DFT results

Within PBEsol, a germanium-I(110) slab (6.0 Å thick hydrogen-passivated film) is found to have a γ (relative to bulk and molecular H2) of 0.367 J/m2.

Within SevenNet-l3i5 (machine-learned potential), a wurtzite carborundum(11-20) slab (7.7 Å thick hydrogen-passivated film) is found to have a γ (relative to bulk and molecular H2) of -0.086 J/m2.